First-principles data

compound & space group & system & method & remark & result \\
\hline
MnCoGe & P3m1 & - & r2SCAN & - & u_rms,∥c(Mn, 298 K) 0.072 angstrom; rms displacement of Mn perpendicular to c at 298 K 0.082 angstrom; u_rms,∥c(Co, 298 K) 0.111 angstrom; rms displacement of Co perpendicular to c at 298 K 0.074 angstrom; u_rms,∥c(Ge, 298 K) 0.108 angstrom; rms displacement of Ge perpendicular to c at 298 K 0.069 angstrom \\
barite-type strontium sulfate & - & hole transport & r²SCAN + SOC & - & Seebeck coefficient S at T = 600 K and doping concentration 1e+18 cm⁻³ 809 μV K⁻¹; Seebeck coefficient S at T = 600 K and doping concentration 1e+19 cm⁻³ 611 μV K⁻¹; Seebeck coefficient S at T = 600 K and doping concentration 1e+20 cm⁻³ 413 μV K⁻¹; Seebeck coefficient S at T = 600 K and doping concentration 1e+21 cm⁻³ 219 μV K⁻¹ \\
LiScS2 & R-3m & electron transport & HSE06 + SOC & - & Seebeck coefficient S at T = 300 K and doping concentration 1e+18 cm⁻³ -540 μV K⁻¹; Seebeck coefficient S at T = 300 K and doping concentration 1e+19 cm⁻³ -344 μV K⁻¹; Seebeck coefficient S at T = 300 K and doping concentration 1e+20 cm⁻³ -160 μV K⁻¹; Seebeck coefficient S at T = 300 K and doping concentration 1e+21 cm⁻³ -45 μV K⁻¹ \\
Ag2BiO3 & Pnn2 & - & r2SCAN & - & ⟨ħω_LO⟩ 37 meV \\
half-Heusler LiMgBi & - & - & r²SCAN and r²SCAN+rVV10 & signs depend on the cell's orientation & ionic contribution to the electro-optic coefficient r41 0.63 pm/V \\
V2CP MAX phase & P63/mmc & - & r2SCAN & - & wavenumber shift per unit pressure of the highest-lying mode 4.0 cm-1/GPa; Grüneisen parameter of the highest-frequency mode 1.48; smallest Gruneisen parameter of phonon modes at 50 cm-1 and above 1.1; K_0 236 GPa \\
Zr2Pt2GaBi & I-42d & - & r2SCAN & - & u_rms,∥c(Bi, 298 K) 0.069 angstrom; rms displacement of Bi perpendicular to c at 298 K 0.067 angstrom \\
ordered InAs0.5P0.5 & P-4m2 & at 600 K & r²SCAN+rVV10 & - & 100 × F_cubic/F_harmonic at classical thermal displacements 26; four-phonon share of heat-carrying phonon scattering in per cent 45; percentage contribution of tunneling to thermal conductivity 0.00 \\